| Formula | Symmetry | Theory | Remark | Highest zone-center phonon frequency [cm-1] |
|---|---|---|---|---|
| Al1 La1 Li2 Te4 | P2/m, #10 | r²SCAN | without LO-TO splitting | 294 |
| Ge4SnTe5 | Immm | r²SCAN | without LO-TO splitting | 148 |